Calculated properties

Q: What does HSE06 hybrid DFT give for orthorhombic Gd2TiO5?
A: The calculated bandgap energy is 5.14 eV.